DFT results

At the HSE06+D3(BJ) level, trigonal Zr₂S₂SeTe in P3m1, No. 156 shows a lowest optical phonon at the zone centre (negative if imaginary) of 34.67 cm⁻¹.